First-principles data

cuprite Cu2O ((111) plane strained biaxially by +3%) was studied in RS-DDH, where its calculated bandgap equals 1.50 eV. When unstrained Cu2O (cuprite, Pn-3m) is measured, the band gap is 2.2 eV. CuGePS [R3m] was studied in MS2 (remark: doubtful: the gap is so narrow that the bands may be crossed or inverted), where its calculated bandgap equals 0.09 eV.